formula & symmetry & functional & result \\
\hline
La4 Mn3 Ru1 Si4 & No. 115 & r²SCAN & site moments (Ru) -0.24 μB \\
Ag1 Cl8 Mn2 Pb1 & No. 2 & r2SCAN+U+rVV10 & site moments (Ag) -0.21 μB; site moments (Mn) 4.35 μB \\
Ca2MnIrO6 & P21/m & r2SCAN+U & site moments (Mn) 3.36 μB; site moments (Ir) -0.75 μB \\
MgHf2Al3 & P63/mmc & r²SCAN & site moments (Hf) 0.20 μB \\
Co2 Mn1 N1 Zn1 & No. 123 & r²SCAN & site moments (Mn) 2.96 μB; site moments (Co) 1.31 μB; site moments (Zn) -0.10 μB \\
Co1 Ga2 Ti2 & No. 141 & r²SCAN & site moments (Ti) 0.23 μB \\
Ce1 Ir1 Si2 Tc1 & No. 119 & r²SCAN & site moments (Ce) 0.84 μB \\
Bi2 Ga1 Mn1 O6 & No. 1 & r2SCAN+U & site moments (Mn) 3.33 μB \\